Computed values

adsorbed SiSiSi on Rh(211) by rev-vdW-DF2 (remark: an adsorbate's atoms are at most weakly bonded to each other) => net Bader charge of the adsorbate 1.91 e, adsorbate-induced work function change, one adsorbate per 1.07 nm² 0.04 eV, maximum harmonic vibrational wavenumber of the adsorbate 292 cm-1
substrate-free film of 4 cation planes cut parallel to (100) from a halite-type AlN crystal (Fm-3m), bare surfaces by one-shot HSE06 on r2SCAN+rVV10 orbitals and geometries (remark: not checked against measurements; the k-mesh can miss a band edge) => EA (bulk band edge, mean of both faces) -0.62 eV
individual Rh atom on the (0001) surface of Ru by DFT-PBEsol (remark: the same calculation in r2SCAN+rVV10 missed its lab check on barriers) => adatom migration barrier for hopping in the most favorable direction 0.411 eV
BN [F-43m], O on N's site, charge +1, no free-carrier scattering, 1e20 defects/cm³ by r2SCAN + T-matrix and Boltzmann transport (remark: this method missed its lab check on dopants that give free carriers) => κL (300 K, defect mass perturbation only) 806 W/mK